Calculated properties

LAK on r2SCAN geometries run on reduced-density amorphous InGaZnO₄ (ρ = 5.53 g cm⁻³), In atom (bonded to 6 O; 3.47 Å from the defect) at interstitial H (charge +1; as a hydroxyl; nearest metals Ga at 2.4 Å, Ga at 2.6 Å, Zn at 2.6 Å, Zn at 2.9 Å and Ga at 3.0 Å) (remark: such values missed their lab check, which had only other elements; a learned potential made the glass; the sign means little, as η is near 1) finished: ¹¹⁵In C_Q = 177 MHz